Simulation summary

At the PBE level, the (100) surface of ZrO2 (P42/nmc) (12.7 Å film) shows a VBM depth below vacuum of 5.55 eV.